RbCuFeF6 (#1) / r²SCAN+rVV10 / current spin polarization P (maximized over direction): 0.0 % / maximal altermagnetic spin-splitting energy: 0.00 eV / average AM spin splitting: 0.000 eV
LiV2O4 (#74) / r²SCAN+U / current spin polarization P (maximized over direction): 0.0 % / maximal altermagnetic spin-splitting energy: 0.00 eV / average AM spin splitting: 0.000 eV
CrRe2O6 (#136) / DFT-r2SCAN / current spin polarization P (maximized over direction): 0.0 % / maximal altermagnetic spin-splitting energy: 0.00 eV / average AM spin splitting: 0.000 eV / energy of the lowest non-altermagnetic order relative to the lowest altermagnetic order: -6.8 meV per magnetic atom
Li3Mn2GeP (P4mm) / DFT-r2SCAN / current spin polarization P (maximized over direction): 0.0 % / maximal altermagnetic spin-splitting energy: 0.00 eV / average AM spin splitting: 0.000 eV / energy of the lowest non-altermagnetic order relative to the lowest altermagnetic order: -7.5 meV per magnetic atom